mBEEF gives LaAlS2 in No. 31 an E_f of -1.59 eV per atom. r2SCAN meta-GGA predicts that La2RhTe in No. 166 has an E_f of -1.29 eV per atom.